compound & symmetry & system & theory & remark & result & expt. \\
\hline
AgCaGe (101) & Pnma & - & r2SCAN & - & adsorption energy of whole NH3 in r2SCAN -0.85 eV & - \\
Sr$_3$Te$_4$Zn & P$\bar{4}$2$_1$c & neutral Te vacancy & HSE06 & - & change of the net moment by a vacancy 0.00 μB & - \\
GaKO$_2$ & Pbca & - & DD-r²SCANH with spin-orbit coupling & - & excess of the least direct gap over the band gap by DD-r2SCANH 0.00 eV & - \\
Ni2H & Pbcn & - & r2SCAN & - & formation energy 0.04 eV/atom & NiH0.5 (alloy): formation enthalpy -2.2 kJ/mol (298 K, calorimetry) \\
CsCuLu$_2$Se$_3$Te & P3m1 & neutral Te vacancy & r²SCAN+rVV10 & - & change of the net moment by a vacancy 0.00 μB & - \\
LuO$_6$ScSr$_3$ & R$\bar{3}$c & - & HSE06 & - & calculated least direct gap 5.40 eV; calculated band gap with spin-orbit coupling 5.36 eV & - \\
As$_3$OsPt$_3$Sb$_3$Te$_2$ & P1 & - & r²SCAN+rVV10 & - & density 10.76 g/cm³; cohesive energy 4.48 eV/atom; states at Fermi level 0.057 per eV per atom & - \\
Hf$_2$N$_3$Sc & P$\bar{3}$m1 & - & r2SCAN & - & volume 11.5 Å³/atom & - \\
KNi$_4$O$_8$ & R$\bar{3}$m & - & r2SCAN & - & density 3.78 g/cm³; energy above competing phases 1 meV/atom; cohesive energy 4.38 eV/atom; states at Fermi level 0.28 per eV per atom & - \\
Ag$_{24}$In$_7$Si & Pm$\bar{3}$m & - & r2SCAN & - & shear modulus 19 GPa; Young's modulus 53 GPa & - \\
KS6 & P1 & - & HSE06 & - & calculated least direct gap 2.14 eV & - \\
As$_2$B$_3$BaN$_3$Zn$_2$ & P321 & - & r2SCAN & - & density 4.42 g/cm³; energy above competing phases 105 meV/atom; cohesive energy 5.00 eV/atom & - \\
Hg$_2$Mg$_4$Rh$_5$ & I4/mmm & - & r2SCAN & - & volume 15.9 Å³/atom & - \\
LiMo16O56TcZn6(0 1 0) surface & No. 1 & - & r2SCAN & - & surface energy 0.19 J/m2 & - \\
O$_6$RuTi$_2$ & Cmmm & - & r2SCAN & - & shear modulus 104 GPa; Young's modulus 270 GPa & - \\
MgRu$_7$Ti$_6$ (07$\bar{7}$2) & R$\bar{3}$ & - & r2SCAN & - & surface energy 2.83 J/m2 & - \\
perovskite HfS$_3$Sr & - & - & evGW0 & - & calculated band gap 2.82 eV & - \\
In$_3$O$_7$Ta (201) & C222$_1$ & - & r2SCAN & perhaps lowered by a distortion & surface energy 0.93 J/m2 & - \\
GaPtZr & P$\bar{6}$2c & - & r2SCAN & - & formation energy -1.08 eV/atom & - \\
Ca$_2$Ir$_3$Ni$_3$Sr (001) & C2/m & - & r2SCAN & - & work function 2.32 eV & - \\
As$_{12}$H$_{14}$Mn$_{13}$O$_{38}$ & P$\bar{1}$ & - & r²SCAN+U+rVV10 & - & formation energy -1.53 eV/atom & - \\
CdHg$_2$MgS$_4$ & I$\bar{4}$2m & - & HSE06 & - & calculated band gap 1.73 eV & - \\
BO$_3$Rh & P2$_1$/m & - & HSE06 & - & calculated band gap 2.31 eV & - \\
NaMo2O4F5 & C2 & - & HSE06+D3 & - & formation energy -2.25 eV/atom & - \\